Computed values

Crystal & Space group & Case & Theory & Remark & Result \\
\hline
Rb4NaLiB2P4 & Cm, monoclinic & - & r2SCAN meta-GGA & - & hole eff. mass (directional harmonic avg.) 1.273 m₀; median of the optical transition energies 4.660 eV \\
MgCdZnSe3 & P63mc, hexagonal & - & TASK & - & hole eff. mass (directional harmonic avg.) 0.612 m₀; median of the optical transition energies 7.452 eV \\
InAl2As3 & Imm2 & +2% uniaxial strain along [001] & DFT-LDA & - & hole eff. mass (directional harmonic avg.) 0.168 m₀; strain-induced change in total energy 2.046 meV atom⁻¹; uniaxial stress (tension positive) 1.403 GPa \\
cubic KTaO3 & - & -2% equibiaxial strain in (110) & HSE06 hybrid DFT & doubtful & hole eff. mass (directional harmonic avg.) 1.396 m₀ \\
HgBe6Te7 & I-4m2, tetragonal & - & r2SCAN meta-GGA & - & hole eff. mass (directional harmonic avg.) 0.402 m₀ \\
MgZn4SSe4 & I-4m2, tetragonal & - & GAM & - & hole eff. mass (directional harmonic avg.) 0.352 m₀ \\
B7N5P2 & I-4m2, tetragonal & - & r2SCAN meta-GGA & doubtful & hole eff. mass (directional harmonic avg.) 0.411 m₀ \\
MgCrF5 & C2/c, monoclinic & - & GGA-PBEsol & - & hole eff. mass (directional harmonic avg.) 4.701 m₀; largest atomic spin magnetic moment 2.790 μ_B \\